First-principles data

compound	case	functional	remark	ΔEf w.r.t. 0.25 SrTiO₃ + 0.75 SrZrO₃ (both perovskite) [meV per formula unit]
Zr-doped SrTiO₃ perovskite (6 Zr replacing Ti per 8 f.u.)	one quasi-random structure, cell and atomic positions fully optimized	DFT-LDA	not checked against measurements	64.3